compound	space group	case	functional	remark	result
Ag2MgGeSe4	I-4	neutral Se vacancy, Se-rich	r2SCAN+rVV10	-	formation enthalpy 2.09 eV
B3Ir5Sc2	P4/mbm	(001)-oriented surface	r²SCAN	perhaps lowered by a distortion	γ_surf 2.06 J m⁻²
In3Sm2Sn3	Pmmm	-	r2SCAN+rVV10	-	shear modulus 24 GPa; modulus of elasticity in tension 64 GPa
C2LaLiN4	P21/m	-	HSE	-	calculated Eg (direct) 4.37 eV; calculated SOC-corrected band gap 4.27 eV
HgY	Pm-3m	-	r2SCAN+rVV10	-	ρ 9.60 g/cm3; formation energy ΔEcp relative to the most competing phases -51 meV atom⁻¹; cohesive energy Ec 3.16 eV per atom; electronic DOS g(EF) 0.68 per eV per atom
N16NbTi15	Im-3m	-	r²SCAN	-	average volume per atom 9.6 A^3/atom
Ba5OS4	I4	-	r²SCAN	-	ΔHf -2.43 eV per atom
LiPRu	P4/nmm	-	r²SCAN	-	magnetization M 0.00 μB/atom